Compound & Symmetry & Functional & Result \\
\hline
MoSi$_{3}$C$_{4}$ & Pmm2 & r2SCAN+SOC & N(E) within ~0.4 eV of E$_{F}$ 0.268 states/eV per atom \\
MgVCo$_{2}$ & P4/mmm & r2SCAN & a-axis length 2.893 Å; lattice parameter c 6.179 Å; crystallographic density D$_{x}$ 6.202 g/cc; average nearest-neighbour interatomic distance 2.500 Å; closest atom–atom distance 2.430 Å \\